DFT results

- amorphous form of InGaZnO$_{4}$, O atom (neighbours Ga at 1.84 Å (which has 3 O), Ga at 1.84 Å (4 O), In at 2.27 Å (5 O); 2.92 Å from the defect) at an O vacancy (charge +1; the missing O was bonded to 1 In, 2 Ga and 1 Zn; nearest metals Ga at 2.0 Å, In at 2.4 Å, Ga at 2.5 Å, Ga at 2.8 Å and Zn at 2.9 Å): r²SCAN (remark: not checked against measurements; a learned potential made the glass; it may ionize in a larger cell; this form is never the stable one in HSE06) isotropic ¹⁷O hyperfine coupling -60.6 MHz, principal ¹⁷O hyperfine value (smallest in size) -50.3 MHz, principal ¹⁷O hyperfine value (middle in size) -51.0 MHz, principal ¹⁷O hyperfine value (largest in size) -80.4 MHz